Zr2GaGe3 (#38) by DFT-r2SCAN -> Ge 4s electron count per atom (filled states) 1.3, normalized first moment of the occupied Ge 4s projected density of states about EF -8.70 eV, Ge 4p electron count per atom (filled states) 2.7, normalized first moment of the occupied Ge 4p projected density of states about EF -3.26 eV
RuIrZnGa (#216) by DFT-r2SCAN -> Ga 4s electron count per atom (filled states) 1.2, normalized first moment of the occupied Ga 4s projected density of states about EF -7.44 eV, Ga 4p electron count per atom (filled states) 2.4, normalized first moment of the occupied Ga 4p projected density of states about EF -4.09 eV
Ti2Pt8Ge (#71) by DFT-r2SCAN -> Ge 4p electron count per atom (filled states) 2.9, normalized first moment of the occupied Ge 4p projected density of states about EF -5.17 eV
TlEuPS4 (#62) by r²SCAN+rVV10 -> P 3p electron count per atom (filled states) 2.8, S 3p electron count per atom (filled states) 4.5, occupied S 3p band centre relative to the VBM -4.22 eV